We ran transition-state theory on rev-vdW-DF2//r2SCAN+rVV10 on the reaction O-SiH2(NHtBu)* + H2O2 → O-SiH(NHtBu)(OH)* + H2O (oxidant's insertion; following O-H* + SiH2(NHtBu)2 → O-SiH2(NHtBu)* + tBuNH2; the grafted Si is bonded to one O of the surface) on α-cristobalite SiO₂(101) surface with 4.9 single silanol groups/nm² (1.63 nm² cell) (remark: not checked against measurements) and found that its log10 k for the surface reaction of the adsorbed reactant (k in s⁻¹, 300 °C) is 3.7 and its log10 k for the surface reaction of the adsorbed reactant (k in s⁻¹, 400 °C) is 4.9.

When the reaction Si-N-H* + BCl3 → Si-N-BCl2* + HCl (next cycle's ligand exchange; following N-H* + SiCl4 → N-SiCl3* + HCl and then N-SiCl3* + NH3 → N-SiCl2(NH2)* + HCl and then N-SiCl2(NH2)* + NH3 → N-SiCl(NH2)2* + HCl and then N-SiCl(NH2)2* + NH3 → N-Si(NH2)3* + HCl; the grafted Si is bonded to one NH of the surface) on β-Si3N4(0001) with 6.0 NH2 and 6.0 NH per nm² (1.50 nm² cell) is calculated with transition-state theory on HSE06-D3(BJ)//r2SCAN+rVV10 with a CCSD(T) cluster correction (remark: r2SCAN+rVV10 missed its lab check on barriers), the log10 k for the surface reaction of the adsorbed reactant (k in s⁻¹, 100 °C) is -1.5, the log10 k for the surface reaction of the adsorbed reactant (k in s⁻¹, 200 °C) is 1.6, the log10 k for the surface reaction of the adsorbed reactant (k in s⁻¹, 300 °C) is 3.6 and the log10 k for the surface reaction of the adsorbed reactant (k in s⁻¹, 400 °C) is 5.1.

We ran transition-state theory on ωB97M-V//r2SCAN+rVV10 on the reaction S-H* + InMe3 → S-InMe2* + CH4 (first ligand exchange) on zb-ZnS(110) at one H₂S per top-layer Zn, with 1/3 of the H₂S dissociated into SH and H (1.22 nm² cell) (remark: r2SCAN+rVV10 missed its lab check on barriers) and found that its log10 k (s⁻¹) for barrier crossing from the adsorbed state, 100 °C is 7.4, its log10 k (s⁻¹) for barrier crossing from the adsorbed state, 200 °C is 8.5, its log10 k (s⁻¹) for barrier crossing from the adsorbed state, 300 °C is 9.3 and its log10 k (s⁻¹) for barrier crossing from the adsorbed state, 400 °C is 9.8.

When the reaction SiCl3* + H* → SiCl2* + HCl(g) (elimination from an adsorbed fragment; the group's Cl leaves with the other site's H, and its Si atom bonds to that site) at the two atoms of one dimer (Ge-SiCl3 and Ge-H) on H-terminated Ge(001)-(2×1) except at the reaction site (2.56 nm² cell) is calculated with transition-state theory on r2SCAN+rVV10 (remark: not checked against measurements), the log10 k (k in s⁻¹) at 300 °C is -10.2, the log10 k (k in s⁻¹) at 400 °C is -6.6 and the log10 k (k in s⁻¹) at 500 °C is -3.9.

When the reaction O-H* + InMe3 → O-InMe2* + CH4 (first ligand exchange) on 4H-SiC(0001) passivated by one OH per top Si atom (0.98 nm² cell) is calculated with transition-state theory on HSE06-D3(BJ)//r2SCAN+rVV10 with a ωB97M-V cluster correction (remark: r2SCAN+rVV10 missed its lab check on barriers; on the hexagonally stacked one of this polytype's two terraces), the log10 k for the surface reaction of the adsorbed reactant (k in s⁻¹, 300 °C) is 7.6 and the log10 k for the surface reaction of the adsorbed reactant (k in s⁻¹, 400 °C) is 8.3.

We ran transition-state theory on HSE06-D3(BJ)//r2SCAN+rVV10 on the reaction O-ZrCl3* + H2O → O-ZrCl2(OH)* + HCl (co-reactant's ligand exchange; following O-H* + ZrCl4 → O-ZrCl3* + HCl; the grafted Zr is bonded to one O and two OH of the surface) on hydroxylated hexagonal La₂O₃(0001) at a coverage of 10.0 OH per nm² (1.20 nm² cell) (remark: r2SCAN+rVV10 missed its lab check on barriers; the barrier may be largely the molecule's release from another site; the products lie above the transition state) and found that its log10 k (s⁻¹) for barrier crossing from the adsorbed state, 400 °C is 6.2.

We ran transition-state theory on HSE06-D3(BJ)//r2SCAN+rVV10 on the reaction O-H* + O-Ta(NMe2)4* → (O)2Ta(NMe2)3* + HNMe2 (later ligand exchange; following O-H* + Ta(NMe2)5 → O-Ta(NMe2)4* + HNMe2; the grafted Ta is bonded to one O of the surface) on hydroxylated α-Al2O3(0001), with 15.3 bridging OH per nm² (1.37 nm² cell) (remark: r2SCAN+rVV10 missed its lab check on barriers; a lower path may exist) and found that its log₁₀ k at 100 °C (barrier crossing, k in s⁻¹) is 5.5, its log₁₀ k at 200 °C (barrier crossing, k in s⁻¹) is 7.1, its log₁₀ k at 300 °C (barrier crossing, k in s⁻¹) is 8.2 and its log₁₀ k at 400 °C (barrier crossing, k in s⁻¹) is 8.9.

When the reaction GeH4(g) → GeH3* + H* (dissociative adsorption; GeH3 goes to the In rest atom and H to the In adatom) at an adatom and the nearest rest atom (bare In and bare In) on 2×2 In adatom structure of clean InN(0001) (1.30 nm² cell) is calculated with transition-state theory on HSE06-D3(BJ)//r2SCAN+rVV10 (remark: r2SCAN+rVV10 missed its lab check on barriers; its electronic state is in doubt; the path was followed in a higher electronic state; the surface has already gained unpaired spins), the log10 k (s⁻¹) for barrier crossing from the adsorbed state, 400 °C is 7.4, the log10 k (s⁻¹) for barrier crossing from the adsorbed state, 550 °C is 8.2 and the log10 k (s⁻¹) for barrier crossing from the adsorbed state, 700 °C is 8.8.